Computed values

According to r2SCAN+rVV10, Ni substituting for Si in BaCo2Si2 (I4/mmm) (1 in 10) (remark: doubtful: this method may have relaxed the cell to another structure than the given one) has a mean density of states in a window of roughly ±0.4 eV centred on EF of 0.661 states/eV per atom.

According to MS0, Sc3RuPd2 (#123) has a mean density of states in a window of roughly ±0.4 eV centred on EF of 0.474 states/eV per atom.

According to optPBE-vdW, Pt3AgCu4 (#25) has an E_form of -0.07 eV per atom.

According to optB88-vdW, Ca2LaRuO6 (#148) has a calculated largest spacing between adjacent energy levels near the Fermi level of 0.321 eV and a calculated energy gap between occupied and unoccupied states of 0.321 eV.

At the PBEsol level, Co on the Pd site in CaPdSi (#14) (substituted fraction x = 1/8) shows a mean density of states in a window of roughly ±0.4 eV centred on EF of 0.406 states/eV per atom.

At the PBEsol level, an Y5SnSe4(100) slab (#87) (thickness t = 4.6 Å) (remark: doubtful) shows a mean density of states in a window of roughly ±0.2 eV centred on EF of 0.488 states/eV per atom.

According to r2SCAN, the (100) surface of Ta2NbGe2 (P4/mbm) (3.4 Å film) has a WF of 4.41 eV.

At the r2SCAN level, Co on the Pt site (site 1 of 3) in Sr2Pt4Zn3Ga (#21) (substituted fraction x = 1/12) shows an energy of substitution of 2.35 eV.

At the PBEsol level, a TaW2Mo8(001) slab (#12) (thickness t = 5.9 Å) shows a WF of 3.92 eV.

According to r2SCAN+rVV10, neutral Ga on the Sc site (site 2 of 4) in Sc7GaN8 (#12) (calculated in a cell of 32 atoms) has a calculated largest spacing between adjacent energy levels near the Fermi level of 0.822 eV and a calculated energy gap between occupied and unoccupied states of 0.822 eV.

According to r2SCAN+D3(BJ)-ATM+SOC, a LiCaGaF6(11-20) slab (#149) (thickness t = 5.1 Å) has an E_surf of 0.84 J/m².

At the PET-OMat-S (machine-learned potential) level, Si on the In site in chalcopyrite AIS (#122) (substituted fraction x = 1/8) shows an energy of substitution of 0.46 eV.

According to SOGGA, a neutral vacant Ag site (site 5 of 7) in AuAg14Zn (#38) (calculated in a cell of 32 atoms) has a mean density of states in a window of roughly ±0.4 eV centred on EF of 0.250 states/eV per atom.

At the SOGGA level, the (010) surface of NiPS (P21/c) (5.5 Å film) shows a mean density of states in a window of roughly ±0.2 eV centred on EF of 0.831 states/eV per atom.

According to PET-OMAD-S (machine-learned potential), the (100) surface of KAuTe2 (P4/mbm) (12.1 Å film) has an E_surf of 0.14 J/m².

At the PBEsol level, a Ti3B4(100) slab (#71) (thickness t = 4.5 Å) shows a WF of 4.01 eV.

According to HSEsol, a Rh4PtGa5(101) slab (#123) (thickness t = 8.6 Å) has a WF of 3.90 eV.

According to r2SCAN, a freestanding sheet of TiSnPt2Se8 (#8) (3-layer-thick film) has a calculated band gap of 0.62 eV.

According to HSE06, Y4Ru2Ag (#166) has a calculated band gap of 0.00 eV.

According to PBEsol, a UFe4Sn2(100) slab (#136) (thickness t = 3.5 Å) has a magnetization M of 0.81 Bohr magnetons per atom.

At the LAK level, a sheet of HfTeSe4 (P2/m) (4 layers) shows an electron affinity χ of 4.52 eV.

According to PBEsol+DMFT, Fe on the Cr site in CrRhNi2 (#123) (substituted fraction x = 1/8) has a maximum PM-phase persistent d-shell moment of 2.630 μ_B and a largest unscreened (instantaneous) d-shell local moment of 2.833 μ_B.

According to MACE-MPA-0 (machine-learned potential), CaMgAl (#189) (remark: doubtful: it relaxed to a cell whose proportions differ from the given one's by over 8%; without LO-TO splitting) has a highest phonon wavenumber at q = 0 (without LO–TO splitting) of 247 cm⁻¹.

According to HSE12, a SrCa5Zn6(100) slab (#65) (thickness t = 7.8 Å) (remark: doubtful: it includes the strain energy of another functional's geometry) has an E_surf of 0.69 J/m².

According to HSE06+D3(BJ), As on the Se site (site 3 of 4) in Hf3TiSe8 (#10) (dopant: As, 6.25%) has a mean density of states in a window of roughly ±0.4 eV centred on EF of 0.169 states/eV per atom.

At the DD-PBE0+SOC level, a neutral vacant S site (site 5 of 5) in Hf2Sn3S10 (#164) (calculated in a cell of 45 atoms) shows a calculated largest spacing between adjacent energy levels near the Fermi level of 1.460 eV and a calculated energy gap between occupied and unoccupied states of 1.460 eV.

At the PBEsol level, neutral Ta on the Nb site (site 2 of 2) in Ta4Nb2TiC7 (#8) (42-atom supercell, referenced to the pure elements) shows a formation energy of -0.13 eV.

According to HSE06, a CrPd4(001) slab (#87) (thickness t = 7.7 Å) (remark: not the ground state) has a magnetization M of 0.73 Bohr magnetons per atom.

At the HSE06+D3(BJ) level, a neutral S vacancy (site 3 of 3) in HfPt3S3Se5 (Cm) (24-atom cell) (remark: doubtful: the run may have ended in a false, metastable or unconverged electronic or spin state) shows a calculated largest spacing between adjacent energy levels near the Fermi level of 0.511 eV and a calculated energy gap between occupied and unoccupied states of 0.000 eV.

At the HSE12s level, YZrGe (#129) shows a calculated band gap of 0.00 eV.

At the HSE03 level, Ru on the Li site in LiLa2FeO6 (#148) (substituted fraction x = 1/4) (remark: not the ground state) shows a calculated energy gap between occupied and unoccupied states of 1.878 eV, a total magnetization of the cell of 17 μ_B and a largest atomic spin magnetic moment of 3.346 μ_B.

According to r2SCAN, Ba4Sr3CaTe8 (#166) has a harmonic average of the effective mass of holes over crystal directions of 0.443 m_0 and a mixing enthalpy with respect to R-3m BaSrTe2 and R-3m BaCaTe2 of 3.656 meV per atom.